{"compound": "potarite (HgPd)", "space_group": "P4/mmm, no. 123", "system": "Al_Hg center, 1 out of 16", "method": "PET-OMAD-S (machine-learned potential)", "substitutional energy [eV]": -1.1}
{"compound": "monoclinic ordered Zr0.5Ti0.5O2", "space_group": "C2/m, no. 12", "system": "Sb_Ti center, 1 out of 6", "method": "SevenNet-0 (machine-learned potential)", "substitutional energy [eV]": 5.3}
{"compound": "MoAl5", "space_group": "P-1", "system": "Cd substituting for Al (next to 9 Al and 3 Mo), 1 in 30", "method": "LDA", "remark": "doubtful: it includes the strain energy of another functional's geometry", "substitutional energy [eV]": 0.8}
{"compound": "trigonal Ga3AsSb2", "space_group": "P3m1, no. 156", "system": "N_As center, 1 out of 4", "method": "PET-OMat-S (machine-learned potential)", "substitutional energy [eV]": 1.8}
{"compound": "monoclinic Ta2Zr3C5", "space_group": "C2/m, no. 12", "system": "Na_Zr center (site 2 of 2), 1 out of 9", "method": "r²SCAN", "remark": "doubtful", "substitutional energy [eV]": 4.5}
{"compound": "ScAlTa2O8", "space_group": "Imm2", "system": "N substituting for O (site 1 of 4), 1 in 24", "method": "RPBE", "remark": "doubtful: it includes the strain energy of another functional's geometry", "substitutional energy [eV]": 4.9}
{"compound": "tetragonal Pd2SrAs2", "space_group": "I4/mmm, no. 139", "system": "La_Sr center, 1 out of 5", "method": "GGA-PBEsol", "substitutional energy [eV]": -0.7}
{"compound": "orthorhombic Mo3NbS8", "space_group": "Pmm2, no. 25", "system": "Al_Mo center (site 1 of 3), 1 out of 6", "method": "PET-OMat-S (machine-learned potential)", "remark": "doubtful: it includes the strain energy of another functional's geometry", "substitutional energy [eV]": 2.5}
{"compound": "NaCl-type cadmium monosulfide", "system": "P_S center, 1 out of 16", "method": "GGA-PBE", "remark": "doubtful: it includes the strain energy of another functional's geometry", "substitutional energy [eV]": 2.1}
{"compound": "GeSi2N4", "space_group": "Imma", "system": "C substituting for N (next to 1 Ge and 3 Si), 1 in 16", "method": "MACE-MPA-0 (machine-learned potential)", "substitutional energy [eV]": 2.6}
{"compound": "MgCdS2", "space_group": "P4/mmm", "system": "P substituting for S (next to 2 Cd and 4 Mg), 1 in 16", "method": "WC", "remark": "doubtful: it includes the strain energy of another functional's geometry", "substitutional energy [eV]": 2.8}
{"compound": "K2TiWO6", "space_group": "Amm2", "system": "N substituting for O (next to 1 W), 1 in 18", "method": "GGA-PBEsol", "substitutional energy [eV]": 4.1}
{"compound": "monoclinic ordered In0.25Ga0.75As", "space_group": "Cm, no. 8", "system": "P_As center (site 1 of 8), 1 out of 24", "method": "r²SCAN", "remark": "doubtful: it includes the strain energy of another functional's geometry", "substitutional energy [eV]": 0.0}
{"compound": "Th4AsP3", "space_group": "Im-3m", "system": "Sn substituting for As, 1 in 4", "method": "r²SCAN+SOC", "remark": "doubtful: it includes the strain energy of another functional's geometry", "substitutional energy [eV]": 2.5}
{"compound": "triclinic SnGe4Si", "space_group": "P1, no. 1", "system": "Bi_Sn center, 1 out of 6", "method": "PBE+D3", "remark": "doubtful: it includes the strain energy of another functional's geometry", "substitutional energy [eV]": 0.6}
{"compound": "Ga3AlAs3Sb", "space_group": "Pm", "system": "Ge substituting for Al, 1 in 4", "method": "PW91", "remark": "doubtful: it includes the strain energy of another functional's geometry", "substitutional energy [eV]": 1.2}